* C grain-boundary diffusion in fcc Rh along the Σ5 (310)[001] symmetric tilt boundary: PBEsol (remark: the same calculation in r2SCAN missed its lab check) ΔE_sub of C relative to the most stable C state there 1.60 eV, relative stability of the C interstitial (energy above the lowest-energy C state there) 0.00 eV
* C diffusion along the Σ9 (114)[1-10] symmetric tilt grain boundary in bcc W: RPBE (remark: the same calculation in r2SCAN missed its lab check) ΔE_sub of C relative to the most stable C state there 2.35 eV, relative stability of the C interstitial (energy above the lowest-energy C state there) 0.00 eV